Simulation summary

Formula, Symmetry, System, Method, Remark, Core-level Nb 3d binding-energy shift (relative to Nb on Mo's site at charge -1) [eV], Initial-state part of the Nb 3d shift (relative to Nb on Mo's site at charge -1) [eV], Final-state (screening) part of the Nb 3d shift (relative to Nb on Mo's site at charge -1) [eV]
2H-MoS2, "P6_3/mmc, #194", "Nb dopant on a Mo site complexed with an O dopant on a S site, 2H polytype, at the measured lattice, charge -1, atom: Nb with 1 O at 2.08 Å and 5 S at 2.44 to 2.45 Å, part of the defect", r2SCAN ΔSCF, "such values missed their lab check, which had only other elements", 0.24, 0.22, 0.02